Simulation summary

formula & case & theory & remark & shortest bond length Ti-H [Å] & longest bond length Ti-H [Å] & shortest bond length Ti-Ti [Å] & longest bond length Ti-Ti [Å] & bond length Ti-C (to the adsorbate) [Å] \\
\hline
adsorbate-free Ti (0001) facet & surface Ti atom (bonded to 2 H and 9 Ti, and to C of the adsorbate; level with the adsorbate-free surface's top heavy atom) beside reacted SiMe2(NMe2)2 (split into C4H10NSi (on Ti), 2 × H (on Ti) and C2H6N (on Ti)), θ = 0.84 nm⁻² & r2SCAN+rVV10 & other products may be lower & 1.93 & 2.10 & 2.74 & 3.07 & 2.27 \\